Simulation summary

DFT-HSE06 run on sulvanite-type copper tantalum selenide (#215) finished: volume = 23.8 Å³/atom
r²SCAN+rVV10, harmonic run on tetragonal Y₂O₂Se (yttrium oxyselenide) (#139) finished: frequency of the lowest-lying optic mode at the Brillouin-zone centre (r²SCAN, imaginary taken as negative) = 62 cm^-1, r2SCAN frequency of the highest-lying Γ phonon before the LO-TO correction = 559 cm^-1, lowest r2SCAN phonon frequency at zone-boundary points q = G/2 (negative if imaginary) = -30 cm^-1, largest imaginary phonon frequency (r2SCAN, given as negative, 0 if none) = -30 cm^-1, r²SCAN maximum phonon frequency ω_max = 635 cm^-1
DFT-HSE06 run on tetragonal GeS₂ (germanium(IV) sulfide) (#122) finished: calculated Eg^dir = 3.88 eV, mass density = 3.07 g/cm3, energy above the convex hull of competing phases = 29 meV atom⁻¹; vs experiment: GeS2 (orthorhombic, Fdd2): density 2.94 g/cm³ (single crystal)
r²SCAN+U with the gap of HSE06, with independent particles run on monoclinic Na₃CuFe₂O₆ (#12) finished: extinction coefficient k of the film at 248 nm = 0.67, n_film(248 nm) = 2.02
r²SCAN+rVV10 run on orthorhombic GeH₃Cl (germyl chloride) (#36), (100) surface plane finished: ionisation energy = 7.33 eV
DFT-r2SCAN run on tetragonal Y₂CoIn₈ (#123) finished: square root of the Fermi-surface average of v_F² = 6.00 10⁵ m/s, Drude plasma frequency for E ∥ a = 4.46 eV, Drude plasma frequency for E ∥ b = 4.46 eV, ħω_p,c = 2.82 eV
DFT-r2SCAN run on AgMg2InSe4 (Pmn21), (100) surface finished: surface energy per unit area = 0.42 J/m^2
DFT-r2SCAN run on monoclinic MgGa₂Te₂Se₂ (#5) finished: lattice thermal conductivity κa at 300 K from r2SCAN BTE calculations = 5.06 W/m·K, lattice thermal conductivity along the b axis at 300 K (BTE, r2SCAN) = 6.07 W/m·K, lattice thermal conductivity along [001] at 300 K obtained by solving the BTE with r2SCAN force constants = 4.67 W/m·K, Λ50 at 300 K (phonon BTE, r2SCAN) = 78.3 nm, average lattice thermal conductivity κL at 300 K without isotope scattering (Boltzmann transport equation, r2SCAN) = 5.35 W/m·K, Γ_4ph/Γ_total of heat-carrying phonons at 300 K (r2SCAN, BTE) = 8.0 %
DFT-r2SCAN run on orthorhombic Y₃Al₄ (#71) finished: mass density = 3.85 g/cm3, energy above the convex hull of competing phases = 26 meV atom⁻¹, cohesive energy per atom = 4.32 eV per atom, N(EF) = 0.48 per eV per atom
DFT-r2SCAN run on (421̄) monoclinic Gd₂MoO₆ surface finished: ionisation energy = 6.33 eV
r²SCAN+rVV10 run on (201̄) monoclinic Cu₂ZrTe₃ surface (#12) finished: surface energy per unit area = 0.33 J/m^2
r²SCAN+rVV10 run on orthorhombic YPS (#62) finished: magnetic moment = 0.00 μB/atom
r²SCAN with the gap of G₀W₀@r²SCAN, with independent particles run on Zn3Al2Te6 (C2), gap: G0W0, wavelength: 532, height: 106 finished: max. principal RI (λ = 532 nm) = 2.92
strained cells' stresses (r²SCAN+rVV10) run on ScSbS3 (Pnma), temperature: 900, bands: hse06, carriers: holes, doping: 19 finished: input longitudinal modulus for the AMSET calculation = 71 GPa
r²SCAN+rVV10 run on tetragonal Ca₂BiF (#129) finished: shear modulus G = 30 GPa, elastic modulus = 74 GPa
r²SCANh run on Mg3SeS2 (C2/c) finished: calculated band gap Eg = 3.62 eV